Calculated properties

HSE06 run on corundum (aluminum oxide), Ni interstitial, charge +3, spin 1/2, about Ci symmetry finished: N↑ − N↓ summed over all Al atoms = 0.00 electrons, N↑ − N↓ summed over all Ni atoms = 0.81 electrons, N↑ − N↓ summed over all O atoms = 0.19 electrons
PBEsol on HSE06 geometries run on wurtzite AlN (space group P63mc), Os on Al's site, charge -2, spin 3/2, about C3v symmetry finished: N↑ − N↓ summed over all Al atoms = 0.42 electrons, N↑ − N↓ summed over all N atoms = 0.80 electrons, N↑ − N↓ summed over all Os atoms = 1.78 electrons